1. a-HfO2 on monolayer WSe2, Se atom (bonded to 3 W at 2.52 to 2.53 Å; 3.0 Å from the defect's centre; 1.5 Å into the monolayer WSe2 from the interface) at an O dangling bond (backed by one Hf) (charge -1; 1.0 Å into the amorphous HfO2 from the interface) in a stack: HSE06 ΔSCF on HSE06+D3(BJ) geometries (remark: atoms' shifts narrowly missed their lab check; one small model of the interface) Se 3d core-level shift relative to the same atom in the defect-free structure -0.17 eV
2. 2H-Se2W, pair made of a selenium monovacancy and substitutional rhenium on the tungsten site (V_Se–Re_W), 2H polytype, at the measured lattice, charge +1, atom: Se with 1 Re at 2.50 Å and 2 W at 2.52 to 2.53 Å, 2.5 Å from the defect: r²SCAN ΔSCF (remark: such values missed their lab check, which had only other elements) Se 3d core-electron binding energy shift (ΔCEBE) relative to the pristine lattice 0.61 eV, Se 3d BE shift due to initial-state effects, relative to the perfect lattice 0.68 eV, final-state relaxation contribution to the Se 3d BE shift from the perfect-lattice value -0.07 eV
3. zinc-blende ZnSe [F-43m], Li on Zn's site next to a vacancy of Se, charge -1, atom: Se with 3 Zn at 2.41 Å and 1 Li at 2.47 Å, 2.5 Å from the defect: PBEsol ΔSCF on r²SCAN geometries (remark: such values missed their lab check, which had only other elements) Se 3d core-electron binding energy shift (ΔCEBE) relative to the pristine lattice -0.66 eV